Relaxed structures from a DFT study of the ligand transfer F* + SOCl2 → Cl* + SOFCl, which hands Cl to a top Zr atom (originally bonded to 6 F) on β-ZrF4(100)

They can include metastable forms and reference structures, such as a clean host or a free molecule. Learned potentials proposed many of the starting structures, and made any amorphous part.

A slab (Cl2F128OSZr32), relaxed in r2SCAN+rVV10 with the first 54 atoms held:
164
Lattice="12.5928 0 0 3.1541 12.1914 0 0 0 30" pbc="T T F"
F 8.293 0.229 6.013
F 3.203 1.425 6
F 3.574 6.325 6.014
F 11.076 7.521 6
F 10.513 4.226 6.604
F 6.764 6.041 6.618
F 5.794 10.322 6.604
F 14.638 12.137 6.618
F 1.495 4.386 6.896
F 9.369 10.482 6.896
F 5.878 0.895 7.079
F 13.751 6.991 7.079
F 4.005 3.724 7.285
F 11.879 9.819 7.285
Zr 4.113 1.719 7.613
Zr 2.83 5.574 7.57
Zr 11.987 7.815 7.613
Zr 10.704 11.67 7.57
F 10.845 2.102 8.087
F 6.126 8.197 8.088
F 8.74 5.354 8.188
F 4.021 11.45 8.188
F 11.486 5.972 8.32
F 6.767 12.068 8.32
F 4.787 5.819 8.4
F 12.66 11.915 8.4
Zr 11.532 0.152 8.48
Zr 10.416 4.125 8.471
Zr 6.812 6.248 8.48
Zr 5.697 10.221 8.471
F 7.436 0.999 9.049
F 2.662 2.151 9
F 2.717 7.094 9.049
F 10.536 8.247 9.001
F 0.376 1.393 9.327
F 5.309 2.244 9.284
F 8.855 3.015 9.265
F 12.305 3.808 9.312
F 6.688 4.335 9.289
F 8.249 7.488 9.327
F 13.182 8.34 9.285
F 4.135 9.111 9.265
F 7.586 9.904 9.312
F 14.561 10.431 9.289
F 2.225 4.56 9.396
F 10.1 10.656 9.396
F 10.72 0.757 10.428
Zr 7.088 2.545 10.386
Zr 1.327 2.974 10.4
F 10.132 5.055 10.414
F 6.001 6.853 10.428
Zr 2.369 8.641 10.386
Zr 9.201 9.069 10.4
F 5.413 11.15 10.414
F 1.833 1.196 11.443
F 14.08 7.047 11.434
F 9.701 7.285 11.449
F 6.218 0.962 11.462
F 8.643 1.646 11.489
F 3.094 3.347 11.499
F 8.027 4.054 11.46
F 13.4 4.644 11.542
F 3.92 7.737 11.485
F 10.964 9.428 11.493
F 3.309 10.153 11.46
F 8.665 10.742 11.537
F 12.28 2.463 11.564
F 5.622 3.479 11.554
F 7.56 8.558 11.561
F 13.499 9.569 11.561
Zr 9.38 5.386 12.346
Zr 4.66 11.492 12.343
F 12.209 0.101 12.365
Zr 10.608 1.463 12.367
F 10.287 3.484 12.396
F 7.494 6.194 12.366
Zr 5.886 7.564 12.365
F 5.571 9.588 12.384
F 12.962 11.78 12.746
F 5.1 5.684 12.761
F 11.39 5.681 12.774
F 6.665 11.783 12.772
F 2.697 5.189 13.149
F 12.473 7.883 13.15
F 10.559 11.262 13.108
F 4.617 1.786 13.167
Zr 4.307 3.816 13.173
Zr 13.406 5.997 13.151
Zr 12.17 9.914 13.176
Zr 8.674 12.072 13.166
F 1.502 0.676 13.955
F 6.904 1.199 14.033
F 9.283 1.768 13.978
F 2.669 2.855 14.042
F 13.078 4.057 14.028
F 8.61 4.319 14.027
F 9.382 6.742 13.962
F 2.179 7.384 13.952
F 4.574 7.897 13.966
F 8.372 10.137 14.039
F 3.896 10.443 14.018
F 11.798 1.872 14.085
F 6.238 3.615 14.068
F 7.087 7.968 14.07
F 10.54 8.929 14.058
F 14.079 9.765 14.082
F 4.818 0.171 15.102
Zr 0.975 2.339 15.136
Zr 7.818 2.695 15.131
F 4.203 4.608 15.111
F 12.758 6.292 15.1
Zr 8.848 8.39 15.136
Zr 3.098 8.839 15.124
F 12.01 10.719 15.11
F 9.627 3.175 16.071
F 4.875 9.258 16.107
F 0.254 0.67 16.216
F 2.615 1.5 16.218
F 6.05 2.192 16.217
F 1.907 3.943 16.225
F 8.058 6.751 16.187
F 3.505 7.034 16.166
F 10.474 7.518 16.225
F 13.934 8.315 16.227
F 8.28 0.948 16.286
F 9.747 9.963 16.265
F 12.21 3.054 16.491
F 7.423 4.193 16.544
F 7.437 9.142 16.466
F 15.265 10.355 16.493
Zr 4.474 1.106 17.049
Zr 3.372 5.153 17.036
Zr 12.376 7.206 17.04
F 11.496 5.331 17.124
Zr 11.204 11.2 17.071
F 5.436 5.72 17.161
F 6.674 11.465 17.197
F 13.263 11.524 17.303
F 4.102 3.214 17.366
F 14.113 6.07 17.447
F 11.926 9.241 17.363
F 9.342 12.136 17.393
Zr 10.624 3.575 17.895
Zr 7.334 5.732 17.913
Zr 5.987 9.544 17.948
Zr 15.207 11.912 17.89
F 11.024 1.506 18.047
F 9.301 5.35 18.209
F 4.409 10.928 18.231
F 7.097 7.645 18.466
F 4.622 8.346 18.557
F 8.985 2.929 18.664
F 4.33 1.134 18.926
O 0.886 1.233 18.856
F 3.54 5.29 18.911
F 12.162 7.15 18.909
F 11.224 11.249 18.947
F 11.757 3.728 19.427
F 6.79 4.931 19.521
F 6.818 10.103 19.553
F 14.782 11.46 19.679
S 0.933 1.603 20.295
Cl 2.187 3.183 20.333
Cl 2.093 0.185 21.184

A slab (Cl2F128OSZr32), relaxed in r2SCAN+rVV10 with the first 54 atoms held:
164
Lattice="12.5928 0 0 3.1541 12.1914 0 0 0 30" pbc="T T F"
F 8.293 0.229 6.013
F 3.203 1.425 6
F 3.574 6.325 6.014
F 11.076 7.521 6
F 10.513 4.226 6.604
F 6.764 6.041 6.618
F 5.794 10.322 6.604
F 14.638 12.137 6.618
F 1.495 4.386 6.896
F 9.369 10.482 6.896
F 5.878 0.895 7.079
F 13.751 6.991 7.079
F 4.005 3.724 7.285
F 11.879 9.819 7.285
Zr 4.113 1.719 7.613
Zr 2.83 5.574 7.57
Zr 11.987 7.815 7.613
Zr 10.704 11.67 7.57
F 10.845 2.102 8.087
F 6.126 8.197 8.088
F 8.74 5.354 8.188
F 4.021 11.45 8.188
F 11.486 5.972 8.32
F 6.767 12.068 8.32
F 4.787 5.819 8.4
F 12.66 11.915 8.4
Zr 11.532 0.152 8.48
Zr 10.416 4.125 8.471
Zr 6.812 6.248 8.48
Zr 5.697 10.221 8.471
F 7.436 0.999 9.049
F 2.662 2.151 9
F 2.717 7.094 9.049
F 10.536 8.247 9.001
F 0.376 1.393 9.327
F 5.309 2.244 9.284
F 8.855 3.015 9.265
F 12.305 3.808 9.312
F 6.688 4.335 9.289
F 8.249 7.488 9.327
F 13.182 8.34 9.285
F 4.135 9.111 9.265
F 7.586 9.904 9.312
F 14.561 10.431 9.289
F 2.225 4.56 9.396
F 10.1 10.656 9.396
F 10.72 0.757 10.428
Zr 7.088 2.545 10.386
Zr 1.327 2.974 10.4
F 10.132 5.055 10.414
F 6.001 6.853 10.428
Zr 2.369 8.641 10.386
Zr 9.201 9.069 10.4
F 5.413 11.15 10.414
F 6.2 0.957 11.444
F 14.082 7.048 11.436
F 9.701 7.289 11.445
F 1.833 1.195 11.456
F 8.639 1.643 11.49
F 3.102 3.352 11.478
F 8.029 4.055 11.459
F 13.397 4.643 11.539
F 3.921 7.741 11.49
F 10.962 9.431 11.501
F 3.312 10.151 11.46
F 8.666 10.742 11.533
F 12.282 2.461 11.569
F 5.624 3.47 11.558
F 7.559 8.557 11.563
F 13.501 9.573 11.561
Zr 9.381 5.391 12.341
Zr 4.661 11.486 12.349
F 12.212 0.097 12.361
Zr 10.608 1.464 12.365
F 10.291 3.487 12.39
F 7.492 6.194 12.366
Zr 5.887 7.56 12.368
F 5.573 9.585 12.394
F 5.087 5.684 12.75
F 12.964 11.782 12.746
F 11.386 5.691 12.761
F 6.667 11.784 12.781
F 2.686 5.186 13.146
F 12.475 7.884 13.143
F 10.561 11.263 13.12
F 4.61 1.788 13.192
Zr 4.295 3.815 13.172
Zr 13.398 5.99 13.155
Zr 12.177 9.914 13.177
Zr 8.682 12.078 13.154
F 1.49 0.64 13.982
F 6.918 1.247 13.959
F 9.299 1.786 13.975
F 2.613 2.839 13.965
F 13.037 4.053 14.016
F 8.618 4.342 14.017
F 9.388 6.761 13.96
F 2.178 7.375 13.952
F 4.578 7.882 13.981
F 8.375 10.121 14.019
F 3.89 10.418 14.022
F 11.8 1.841 14.095
F 6.237 3.653 14.052
F 7.086 7.956 14.081
F 10.563 8.937 14.084
F 14.079 9.749 14.093
F 4.892 0.15 15.102
Zr 0.972 2.333 15.124
Zr 7.815 2.72 15.104
F 4.172 4.564 15.11
F 12.741 6.296 15.101
Zr 8.852 8.403 15.136
Zr 3.098 8.812 15.129
F 12.031 10.748 15.102
F 9.605 3.204 16.075
F 1.888 3.95 16.145
F 4.856 9.246 16.136
F 8.232 0.965 16.222
F 2.668 1.531 16.167
F 6.037 2.198 16.171
F 8.089 6.755 16.211
F 3.481 6.996 16.173
F 13.949 8.296 16.236
F 0.308 0.706 16.306
F 10.473 7.558 16.253
F 9.747 10.001 16.26
F 12.163 3.064 16.463
F 7.381 4.198 16.521
F 7.442 9.135 16.469
F 15.245 10.356 16.5
Zr 4.494 1.114 17.033
Zr 11.217 11.237 17.045
Zr 3.335 5.116 17.068
F 5.41 5.711 17.121
Zr 12.371 7.215 17.05
F 6.706 11.463 17.118
F 11.454 5.36 17.155
F 13.279 11.771 17.199
F 11.978 9.299 17.325
F 4.144 3.227 17.385
F 9.367 12.163 17.436
F 14.071 6.037 17.457
Zr 10.659 3.538 17.909
Zr 7.287 5.731 17.888
Zr 6.001 9.603 17.949
Zr 15.188 11.847 17.92
F 9.216 5.188 18.214
F 4.486 11.133 18.2
F 11.471 1.561 18.357
F 6.986 7.645 18.447
F 9.101 2.636 18.561
F 4.555 8.563 18.64
O 1.697 3.24 18.77
F 4.271 1.102 18.9
F 3.572 5.413 18.912
F 12.173 7.225 18.919
F 11.338 11.3 18.915
F 11.513 3.999 19.547
F 6.754 4.902 19.488
F 6.899 10.162 19.509
F 14.659 10.987 19.505
S 1.516 3.071 20.198
Cl 1.1 0.99 20.461
Cl 3.352 3.11 21.096

A slab (Cl2F128OSZr32), relaxed in r2SCAN+rVV10 with the first 54 atoms held:
164
Lattice="12.5928 0 0 3.1541 12.1914 0 0 0 30" pbc="T T F"
F 8.293 0.229 6.013
F 3.203 1.425 6
F 3.574 6.325 6.014
F 11.076 7.521 6
F 10.513 4.226 6.604
F 6.764 6.041 6.618
F 5.794 10.322 6.604
F 14.638 12.137 6.618
F 1.495 4.386 6.896
F 9.369 10.482 6.896
F 5.878 0.895 7.079
F 13.751 6.991 7.079
F 4.005 3.724 7.285
F 11.879 9.819 7.285
Zr 4.113 1.719 7.613
Zr 2.83 5.574 7.57
Zr 11.987 7.815 7.613
Zr 10.704 11.67 7.57
F 10.845 2.102 8.087
F 6.126 8.197 8.088
F 8.74 5.354 8.188
F 4.021 11.45 8.188
F 11.486 5.972 8.32
F 6.767 12.068 8.32
F 4.787 5.819 8.4
F 12.66 11.915 8.4
Zr 11.532 0.152 8.48
Zr 10.416 4.125 8.471
Zr 6.812 6.248 8.48
Zr 5.697 10.221 8.471
F 7.436 0.999 9.049
F 2.662 2.151 9
F 2.717 7.094 9.049
F 10.536 8.247 9.001
F 0.376 1.393 9.327
F 5.309 2.244 9.284
F 8.855 3.015 9.265
F 12.305 3.808 9.312
F 6.688 4.335 9.289
F 8.249 7.488 9.327
F 13.182 8.34 9.285
F 4.135 9.111 9.265
F 7.586 9.904 9.312
F 14.561 10.431 9.289
F 2.225 4.56 9.396
F 10.1 10.656 9.396
F 10.72 0.757 10.428
Zr 7.088 2.545 10.386
Zr 1.327 2.974 10.4
F 10.132 5.055 10.414
F 6.001 6.853 10.428
Zr 2.369 8.641 10.386
Zr 9.201 9.069 10.4
F 5.413 11.15 10.414
F 1.834 1.196 11.443
F 14.081 7.047 11.436
F 9.7 7.285 11.449
F 6.218 0.961 11.461
F 8.643 1.647 11.489
F 3.093 3.347 11.5
F 8.028 4.055 11.459
F 13.401 4.643 11.544
F 3.92 7.737 11.485
F 10.965 9.425 11.494
F 3.309 10.153 11.46
F 8.663 10.743 11.535
F 12.28 2.463 11.565
F 5.621 3.479 11.554
F 7.56 8.558 11.56
F 13.499 9.569 11.56
Zr 9.38 5.386 12.346
Zr 4.661 11.492 12.343
F 12.21 0.101 12.366
Zr 10.607 1.463 12.368
F 10.288 3.485 12.397
F 7.494 6.194 12.366
Zr 5.887 7.564 12.365
F 5.571 9.588 12.383
F 12.962 11.78 12.743
F 5.099 5.683 12.759
F 11.391 5.682 12.771
F 6.664 11.781 12.774
F 10.558 11.261 13.101
F 4.616 1.786 13.167
Zr 4.306 3.816 13.175
F 2.697 5.187 13.151
Zr 13.406 5.996 13.154
F 12.475 7.884 13.151
Zr 12.171 9.914 13.174
Zr 8.674 12.071 13.165
F 1.501 0.677 13.956
F 6.905 1.2 14.031
F 9.282 1.769 13.977
F 2.67 2.854 14.047
F 13.078 4.055 14.031
F 8.606 4.321 14.023
F 9.385 6.742 13.963
F 2.181 7.381 13.955
F 4.576 7.895 13.965
F 8.375 10.137 14.038
F 3.897 10.442 14.016
F 11.796 1.87 14.088
F 6.236 3.616 14.067
F 7.09 7.968 14.07
F 10.544 8.928 14.064
F 14.08 9.763 14.084
F 4.821 0.171 15.102
Zr 0.974 2.337 15.139
Zr 7.817 2.698 15.13
F 4.205 4.61 15.113
F 12.755 6.289 15.103
Zr 8.851 8.39 15.138
Zr 3.102 8.836 15.123
F 12.007 10.73 15.1
F 9.628 3.183 16.065
F 4.88 9.259 16.101
F 0.253 0.671 16.221
F 2.612 1.498 16.222
F 6.048 2.192 16.214
F 1.907 3.941 16.23
F 8.058 6.752 16.187
F 3.515 7.032 16.166
F 10.476 7.513 16.235
F 13.94 8.314 16.225
F 8.278 0.954 16.284
F 9.745 9.965 16.265
F 12.207 3.054 16.497
F 7.418 4.197 16.542
F 7.438 9.143 16.464
F 2.677 10.352 16.491
Zr 4.473 1.106 17.048
Zr 3.374 5.151 17.039
Zr 12.385 7.213 17.047
Zr 11.204 11.207 17.063
F 11.523 5.334 17.165
F 5.436 5.713 17.185
F 6.676 11.463 17.19
F 11.929 9.25 17.347
F 13.263 11.53 17.271
F 4.104 3.211 17.365
F 14.122 6.074 17.444
F 9.341 12.138 17.398
Zr 10.619 3.572 17.897
Zr 7.341 5.733 17.916
Zr 5.986 9.546 17.945
Zr 15.198 11.904 17.89
F 11.016 1.502 18.055
F 9.312 5.355 18.19
F 4.41 10.933 18.229
F 7.095 7.647 18.461
F 4.618 8.348 18.549
F 8.966 2.933 18.639
F 4.312 1.13 18.925
O 0.857 1.222 18.883
F 3.531 5.273 18.917
F 12.218 7.199 18.92
F 11.244 11.258 18.939
F 11.703 3.723 19.463
F 6.858 4.956 19.554
F 6.815 10.099 19.553
F 14.746 11.4 19.657
S 0.909 1.593 20.32
Cl 2.157 3.178 20.346
Cl 2.078 0.179 21.204

A slab (Cl2F128OSZr32), relaxed in r2SCAN+rVV10 with the first 54 atoms held:
164
Lattice="12.5928 0 0 3.1541 12.1914 0 0 0 30" pbc="T T F"
F 8.293 0.229 6.013
F 3.203 1.425 6
F 3.574 6.325 6.014
F 11.076 7.521 6
F 10.513 4.226 6.604
F 6.764 6.041 6.618
F 5.794 10.322 6.604
F 14.638 12.137 6.618
F 1.495 4.386 6.896
F 9.369 10.482 6.896
F 5.878 0.895 7.079
F 13.751 6.991 7.079
F 4.005 3.724 7.285
F 11.879 9.819 7.285
Zr 4.113 1.719 7.613
Zr 2.83 5.574 7.57
Zr 11.987 7.815 7.613
Zr 10.704 11.67 7.57
F 10.845 2.102 8.087
F 6.126 8.197 8.088
F 8.74 5.354 8.188
F 4.021 11.45 8.188
F 11.486 5.972 8.32
F 6.767 12.068 8.32
F 4.787 5.819 8.4
F 12.66 11.915 8.4
Zr 11.532 0.152 8.48
Zr 10.416 4.125 8.471
Zr 6.812 6.248 8.48
Zr 5.697 10.221 8.471
F 7.436 0.999 9.049
F 2.662 2.151 9
F 2.717 7.094 9.049
F 10.536 8.247 9.001
F 0.376 1.393 9.327
F 5.309 2.244 9.284
F 8.855 3.015 9.265
F 12.305 3.808 9.312
F 6.688 4.335 9.289
F 8.249 7.488 9.327
F 13.182 8.34 9.285
F 4.135 9.111 9.265
F 7.586 9.904 9.312
F 14.561 10.431 9.289
F 2.225 4.56 9.396
F 10.1 10.656 9.396
F 10.72 0.757 10.428
Zr 7.088 2.545 10.386
Zr 1.327 2.974 10.4
F 10.132 5.055 10.414
F 6.001 6.853 10.428
Zr 2.369 8.641 10.386
Zr 9.201 9.069 10.4
F 5.413 11.15 10.414
F 1.831 1.194 11.445
F 14.085 7.046 11.434
F 9.702 7.285 11.449
F 6.21 0.96 11.454
F 8.64 1.645 11.492
F 3.095 3.343 11.498
F 8.028 4.054 11.462
F 13.397 4.642 11.542
F 3.921 7.738 11.485
F 10.962 9.431 11.496
F 3.311 10.151 11.46
F 8.664 10.744 11.533
F 12.279 2.462 11.565
F 5.623 3.474 11.559
F 7.56 8.557 11.561
F 13.499 9.574 11.557
Zr 9.381 5.387 12.345
Zr 4.66 11.489 12.344
F 12.208 0.098 12.364
Zr 10.608 1.463 12.367
F 10.287 3.484 12.394
F 7.494 6.193 12.367
Zr 5.885 7.563 12.366
F 5.572 9.588 12.387
F 12.96 11.783 12.748
F 5.099 5.683 12.754
F 11.389 5.681 12.769
F 6.666 11.784 12.776
F 2.696 5.189 13.137
F 12.475 7.885 13.134
F 10.558 11.261 13.114
F 4.615 1.788 13.18
Zr 4.304 3.819 13.176
Zr 13.405 5.996 13.15
Zr 12.173 9.913 13.176
Zr 8.677 12.074 13.159
F 1.5 0.669 13.957
F 6.914 1.222 13.997
F 9.295 1.777 13.987
F 2.661 2.858 14.038
F 13.078 4.062 14.037
F 8.618 4.323 14.034
F 9.383 6.746 13.962
F 2.179 7.374 13.965
F 4.571 7.89 13.968
F 8.371 10.129 14.024
F 3.898 10.436 14.021
F 11.803 1.866 14.084
F 6.234 3.633 14.075
F 7.083 7.966 14.07
F 10.548 8.926 14.065
F 14.083 9.759 14.08
F 4.854 0.158 15.104
Zr 0.974 2.329 15.135
Zr 7.816 2.701 15.125
F 4.189 4.621 15.109
F 12.739 6.311 15.087
Zr 8.846 8.396 15.131
Zr 3.099 8.832 15.132
F 12.015 10.719 15.106
F 9.599 3.166 16.116
F 4.883 9.248 16.106
F 0.275 0.676 16.245
F 2.63 1.485 16.198
F 6.057 2.178 16.202
F 1.897 3.921 16.24
F 8.045 6.749 16.179
F 3.506 7.036 16.192
F 10.453 7.542 16.241
F 13.929 8.323 16.226
F 8.261 0.945 16.268
F 9.74 9.996 16.253
F 12.192 3.046 16.474
F 7.444 9.139 16.464
F 2.684 10.352 16.503
F 7.395 4.193 16.55
Zr 4.479 1.101 17.042
Zr 3.353 5.139 17.049
Zr 12.366 7.213 17.033
F 11.48 5.343 17.074
Zr 11.209 11.21 17.067
F 5.403 5.706 17.243
F 6.698 11.453 17.17
F 13.269 11.569 17.245
F 4.121 3.202 17.324
F 14.093 6.074 17.425
F 11.926 9.256 17.362
F 9.344 12.154 17.449
Zr 10.656 3.588 17.908
Zr 7.338 5.735 17.912
Zr 5.992 9.552 17.942
Zr 15.201 11.896 17.911
F 11.064 1.51 18.105
F 9.306 5.35 18.183
F 4.445 10.968 18.211
F 7.081 7.647 18.458
F 4.613 8.384 18.579
F 9.067 2.946 18.771
F 4.201 1.157 18.913
F 3.416 5.142 18.928
F 12.139 7.15 18.899
F 11.278 11.28 18.942
O 0.839 1.201 18.994
F 11.876 3.841 19.35
F 6.863 4.946 19.549
F 6.861 10.103 19.532
F 14.727 11.225 19.608
S 1.24 1.614 20.352
Cl 2.189 0.022 21.182
Cl 12.144 1.611 21.497

A slab (Cl2F128OSZr32), relaxed in r2SCAN+rVV10 with the first 54 atoms held:
164
Lattice="12.5928 0 0 3.1541 12.1914 0 0 0 30" pbc="T T F"
F 8.293 0.229 6.013
F 3.203 1.425 6
F 3.574 6.325 6.014
F 11.076 7.521 6
F 10.513 4.226 6.604
F 6.764 6.041 6.618
F 5.794 10.322 6.604
F 14.638 12.137 6.618
F 1.495 4.386 6.896
F 9.369 10.482 6.896
F 5.878 0.895 7.079
F 13.751 6.991 7.079
F 4.005 3.724 7.285
F 11.879 9.819 7.285
Zr 4.113 1.719 7.613
Zr 2.83 5.574 7.57
Zr 11.987 7.815 7.613
Zr 10.704 11.67 7.57
F 10.845 2.102 8.087
F 6.126 8.197 8.088
F 8.74 5.354 8.188
F 4.021 11.45 8.188
F 11.486 5.972 8.32
F 6.767 12.068 8.32
F 4.787 5.819 8.4
F 12.66 11.915 8.4
Zr 11.532 0.152 8.48
Zr 10.416 4.125 8.471
Zr 6.812 6.248 8.48
Zr 5.697 10.221 8.471
F 7.436 0.999 9.049
F 2.662 2.151 9
F 2.717 7.094 9.049
F 10.536 8.247 9.001
F 0.376 1.393 9.327
F 5.309 2.244 9.284
F 8.855 3.015 9.265
F 12.305 3.808 9.312
F 6.688 4.335 9.289
F 8.249 7.488 9.327
F 13.182 8.34 9.285
F 4.135 9.111 9.265
F 7.586 9.904 9.312
F 14.561 10.431 9.289
F 2.225 4.56 9.396
F 10.1 10.656 9.396
F 10.72 0.757 10.428
Zr 7.088 2.545 10.386
Zr 1.327 2.974 10.4
F 10.132 5.055 10.414
F 6.001 6.853 10.428
Zr 2.369 8.641 10.386
Zr 9.201 9.069 10.4
F 5.413 11.15 10.414
F 6.193 0.956 11.435
F 1.834 1.195 11.448
F 14.082 7.049 11.437
F 9.706 7.292 11.45
F 8.64 1.644 11.495
F 3.103 3.35 11.475
F 8.031 4.052 11.461
F 13.393 4.639 11.543
F 3.922 7.741 11.491
F 10.968 9.446 11.499
F 3.313 10.147 11.462
F 8.682 10.734 11.547
F 12.281 2.458 11.567
F 5.625 3.477 11.554
F 7.559 8.557 11.563
F 13.5 9.576 11.557
Zr 9.382 5.387 12.341
Zr 4.664 11.486 12.343
F 12.211 0.092 12.361
Zr 10.607 1.464 12.372
F 10.293 3.486 12.393
F 7.496 6.193 12.357
Zr 5.888 7.561 12.364
F 5.574 9.586 12.396
F 5.09 5.693 12.747
F 11.388 5.689 12.761
F 6.672 11.785 12.771
F 12.959 11.783 12.752
F 2.693 5.196 13.119
F 12.483 7.887 13.146
F 4.6 1.799 13.182
Zr 4.3 3.823 13.165
Zr 13.4 5.99 13.154
Zr 12.177 9.914 13.175
F 10.56 11.269 13.164
Zr 8.681 12.09 13.167
F 6.929 1.298 13.897
F 1.507 0.648 13.959
F 9.315 1.787 14
F 2.617 2.87 13.97
F 13.062 4.063 14.045
F 8.62 4.336 14.023
F 9.388 6.746 13.962
F 2.186 7.362 13.967
F 4.581 7.887 13.984
F 10.549 8.929 14.049
F 8.358 10.121 14.026
F 3.899 10.427 14.027
F 11.821 1.846 14.084
F 6.226 3.692 14.053
F 7.084 7.935 14.081
F 14.095 9.75 14.072
F 4.93 0.179 15.102
Zr 0.997 2.316 15.119
Zr 7.793 2.726 15.109
F 4.147 4.597 15.111
F 12.738 6.301 15.093
Zr 8.852 8.398 15.119
Zr 3.099 8.817 15.119
F 12.051 10.709 15.124
F 2.719 1.518 16.104
F 6.001 2.209 16.115
F 9.556 3.178 16.128
F 4.852 9.262 16.145
F 8.154 0.928 16.209
F 8.125 6.742 16.232
F 3.496 7.033 16.205
F 10.491 7.573 16.232
F 13.927 8.309 16.217
F 9.765 9.974 16.238
F 0.322 0.684 16.271
F 1.866 3.898 16.253
F 12.146 3.032 16.443
F 7.338 4.211 16.526
F 7.447 9.112 16.452
F 15.233 10.344 16.5
Zr 12.364 7.216 17.043
Zr 11.201 11.224 17.047
F 6.708 11.434 16.991
Zr 4.501 1.122 17.109
Zr 3.331 5.132 17.055
F 11.442 5.36 17.116
F 5.386 5.702 17.217
F 13.262 11.815 17.224
F 4.079 3.226 17.385
F 14.066 6.051 17.426
F 11.977 9.314 17.381
F 9.279 12.042 17.437
Zr 10.72 3.522 17.924
Zr 7.303 5.736 17.898
Zr 6.028 9.658 17.925
Zr 15.194 11.841 17.898
F 9.212 5.105 18.223
F 4.512 11.225 18.228
F 11.69 1.564 18.431
F 6.966 7.655 18.421
F 9.257 2.5 18.613
F 4.575 8.677 18.691
F 3.599 1.004 18.795
O 6.024 2.057 18.792
F 3.438 5.269 18.927
F 12.152 7.207 18.909
F 11.286 11.379 18.924
F 7.054 10.21 19.414
F 11.605 4.057 19.501
F 14.699 11.072 19.539
F 6.835 5.009 19.572
S 5.819 1.667 20.199
Cl 4.609 3.096 21.029
Cl 7.564 2.116 21.144
